According to optB88-vdW//r²SCAN+rVV10, bis(tert-butylimido)bis(dimethylamido)molybdenum adsorbed on a full inhibitor layer of (dimethylamino)trimethylsilane (bound by SiMe3(NMe2) + H* → SiC3H9* + C2H7N; 2.8 per nm²) on amorphous SiO2 with 4.1 OH/nm² (surface cell area 1.45 nm²) (remark: not checked against measurements; one patch of a glass that a learned potential made; the slab has a lower form) has a molecular E_ads, negative for exothermic adsorption of -1.01 eV.
According to ωB97M-V//r²SCAN+rVV10, Mo(CO)6 adsorbed on β-Si3N4(0001) with 6.0 OH and 6.0 NH per nm² (1.50 nm² cell) (remark: not checked against measurements; the slab has a lower form) has a molecular E_ads, negative for exothermic adsorption of -0.69 eV.
At the ωB97M-V//r²SCAN+rVV10 level, Si3H8 adsorbed on amorphous Al2O3 with 7.2 OH/nm² (surface cell area 1.11 nm²) (remark: not checked against measurements; includes a surface proton's move; one patch of a glass that a learned potential made; the slab has a lower form) shows a molecular E_ads, negative for exothermic adsorption of -0.94 eV.
According to r²SCAN+rVV10, HfCl4 adsorbed on a full inhibitor layer of ethanol (bound by EtOH → C2H5O* + ½ H2; 6.7 per nm²) on clean (110) facet of W (surface cell area 1.48 nm²) (remark: not checked against measurements) has a molecular E_ads, negative for exothermic adsorption of -0.42 eV.
At the r²SCAN+rVV10 level, (1,3-cyclohexadiene)(p-cymene)ruthenium adsorbed on a full inhibitor layer of bis(dimethylamino)dimethylsilane (bound by SiMe2(NMe2)2 → SiC6H17N2* + ½ H2; 1.9 per nm²), less one molecule per cell, on clean (0001) facet of Ru (surface cell area 1.57 nm²) (remark: not checked against measurements; it binds more strongly between the inhibitors) shows a molecular E_ads, negative for exothermic adsorption of -1.44 eV.